Calculations on Hg1 Pb1 Sc1 in F-43m (start: r²SCAN) with G0W0@r2SCAN yield a lifetime of electrons at 2 eV by G0W0 of 1.4 fs, an inelastic mean free path of electrons at 2 eV by G0W0 of 0.7 nm, a lifetime of holes at 2 eV by G0W0 of 7.9 fs, an inelastic mean free path of holes at 2 eV by G0W0 of 3.6 nm and an inelastic mean free path of electrons at 5 eV by G0W0 of 0.5 nm.